Simulation summary

- vitreous SiO2, one Ar atom, transition state with closest guest–host pair Ar···O at 2.61 Å, in one cell's bottleneck, bounded by a ring of 9 Si plus 9 O and centred 2.18 Å from the nearest atom of the glass without the guest: r2SCAN+rVV10 (remark: a learned potential made the glass) harmonic wavenumber of the guest with the glass held still (highest mode) 270 cm-1, harmonic wavenumber of the guest with the glass held still (2nd highest mode) 120 cm-1
- hydrogenated amorphous silicon carbide (SiC:H) with 42% H (modelled as Si40C44H60), one CH4 molecule, at one cell's lowest site, centred 2.24 Å from the nearest atom of the undisturbed glass, closest contact H to H 2.03 Å, at rest: r2SCAN+rVV10 (remark: the glass is a bond-switching model) harmonic wavenumber of the guest with the glass held still (13th highest mode) 220 cm-1, harmonic wavenumber of the guest with the glass held still (14th highest mode) 190 cm-1, harmonic wavenumber of the guest with the glass held still (15th highest mode) 160 cm-1
- organosilicate glass (SiCOH) with two methyl groups to three Si (modelled as Si27C18O45H54), one CH4 molecule, at one cell's lowest site, centred 2.85 Å from the nearest atom of the undisturbed glass, closest contact H to H 2.64 Å, at rest: r2SCAN+rVV10 (remark: the glass is a bond-switching model) harmonic wavenumber of the guest with the glass held still (7th highest mode) 1320 cm-1, harmonic wavenumber of the guest with the glass held still (8th highest mode) 1310 cm-1, harmonic wavenumber of the guest with the glass held still (9th highest mode) 1310 cm-1, harmonic wavenumber of the guest with the glass held still (10th highest mode) 140 cm-1, harmonic wavenumber of the guest with the glass held still (11th highest mode) 130 cm-1
- hydrogenated amorphous silicon carbonitride (SiCN:H) with 21% H (modelled as Si46N32C26H28), one NH3 molecule, at one cell's bottleneck, in a ring of 9 Si, 3 C and 6 N atoms, centred 1.9 Å from the nearest atom of the undisturbed glass, closest contact H to H 1.66 Å, at the transition state: r2SCAN+rVV10 (remark: the glass is a bond-switching model; for the intact gas, which may also react with the glass) harmonic wavenumber of the guest with the glass held still (highest mode) 3630 cm-1, harmonic wavenumber of the guest with the glass held still (2nd highest mode) 3570 cm-1, harmonic wavenumber of the guest with the glass held still (3rd highest mode) 3450 cm-1, harmonic wavenumber of the guest with the glass held still (4th highest mode) 1640 cm-1, harmonic wavenumber of the guest with the glass held still (5th highest mode) 1560 cm-1, harmonic wavenumber of the guest with the glass held still (6th highest mode) 970 cm-1